DFT results

Compound, Space group, System, Functional, Enthalpy of formation [eV atom⁻¹]
rhombohedral Cu2NaS2, R-3m, -, r2SCAN+rVV10, -0.6
NbS2I2, P-1, -, r2SCAN+rVV10, -0.8
SrPtP2, Cmcm, -, DFT-r2SCAN, -1.0
FeIr3, I4/mmm, -, DFT-r2SCAN, -0.1
Na2RhH3, Immm, -, r2SCAN+rVV10, -0.3
Ca2InN, Cmcm, -, DFT-PBEsol, -0.8
orthorhombic Li2SbAs, P2_12_12_1, no spin, DFT-r2SCAN, -0.5
rhombohedral RaCO3 (radium carbonate), R3m, -, DFT-r2SCAN, -2.4
hexagonal CrCaC2, P6_3/mmc, -, DFT-PBE, 0.0
orthorhombic AuRbSe, Pmma, -, r2SCAN+rVV10, -0.8
orthorhombic PdTeS, Pca2_1, -, DFT-r2SCAN, -0.3
tetragonal Ta2SrCl12, P-4, -, r2SCAN+rVV10, -1.9
orthorhombic Ba3RbGe4, Pmm2, -, DFT-r2SCAN, -0.6
orthorhombic IrLaSi2, Cmcm, -, DFT-r2SCAN, -1.0
orthorhombic Ti2CaBaO6, Amm2, -, DFT-r2SCAN, -3.4
SrHg2BeS4, I-42m, -, DFT-r2SCAN, -0.9